formula, symmetry, system, functional, result
tetragonal Pt4ZrMg2Ge, "P4/mmm, tetragonal", -, PBEsol, mean density of states in a window of roughly ±0.2 eV centred on E_F 0.579 states/eV per atom
trigonal TiCrSiC3, "P3m1, trigonal", -, r2SCAN, mean density of states in a window of roughly ±0.2 eV centred on E_F 0.199 states/eV per atom; degree of spin polarisation around E_F 92.38 %; maximum local spin moment 1.857 Bohr magnetons
tetragonal Ga4Si, "I4/m, tetragonal", -, LDA, mean density of states in a window of roughly ±0.2 eV centred on E_F 0.385 states/eV per atom
tetragonal GaZnLa, "P4/nmm, tetragonal", -, WC, mean density of states in a window of roughly ±0.2 eV centred on E_F 0.743 states/eV per atom
orthorhombic NiAuHf2, "Amm2, orthorhombic", -, r²SCAN+rVV10, mean density of states in a window of roughly ±0.2 eV centred on E_F 0.765 states/eV per atom; average v_F 2.942 10⁵ m/s
WTlOBr4, C2/m, -, rVV10, mean density of states in a window of roughly ±0.2 eV centred on E_F 0.906 states/eV per atom; G_Hill 19.24 GPa; Young's modulus (Voigt–Reuss–Hill average) 48.23 GPa; Poisson's ratio from the Hill-averaged bulk and shear moduli 0.253
tetragonal Sb4GaNAs4, "I-4, tetragonal", -, rev-vdW-DF2, mean density of states in a window of roughly ±0.2 eV centred on E_F 0.211 states/eV per atom
orthorhombic Pt2B, "Pnnm, orthorhombic", -, HISS, mean density of states in a window of roughly ±0.2 eV centred on E_F 0.166 states/eV per atom
monoclinic In2Ag2Se3S, "Pm, monoclinic", -, LAK, mean density of states in a window of roughly ±0.2 eV centred on E_F 0.033 states/eV per atom
HfNi2Si2, I4/mmm, -, LDA (VWN), mean density of states in a window of roughly ±0.2 eV centred on E_F 0.524 states/eV per atom
L12 Ni3Cr, -, -, r²SCAN+SOC, mean density of states in a window of roughly ±0.2 eV centred on E_F 1.079 states/eV per atom; maximum local spin moment 2.801 Bohr magnetons; magnitude of the largest atomic orbital magnetic moment 0.026 Bohr magnetons
orthorhombic CuNiY2, "Amm2, orthorhombic", -, LDA, mean density of states in a window of roughly ±0.2 eV centred on E_F 0.674 states/eV per atom; average v_F 3.989 10⁵ m/s
tetragonal CuIr2Nb, "I4/mmm, tetragonal", -, PBEsol, mean density of states in a window of roughly ±0.2 eV centred on E_F 0.589 states/eV per atom; average v_F 5.004 10⁵ m/s; G_Hill 114.2 GPa; Young's modulus (Voigt–Reuss–Hill average) 301.8 GPa; elastic tensor component C11 378.4 GPa; elastic tensor component C12 212.9 GPa
trigonal Mo4NbTi, "P-3m1, trigonal", -, r²SCAN+SOC, mean density of states in a window of roughly ±0.2 eV centred on E_F 0.747 states/eV per atom
monoclinic Zr2SSe2Te, "Cm, monoclinic", uniaxial [010] strain of -0.5%, LDA, mean density of states in a window of roughly ±0.2 eV centred on E_F 0.117 states/eV per atom
trigonal SiGe4C, "P3m1, trigonal", -, HSE06, mean density of states in a window of roughly ±0.2 eV centred on E_F 0.059 states/eV per atom; G_Hill 62.14 GPa; Young's modulus (Voigt–Reuss–Hill average) 152.5 GPa; elastic tensor component C11 169.0 GPa; elastic tensor component C12 55.61 GPa; elastic tensor component C13 41.41 GPa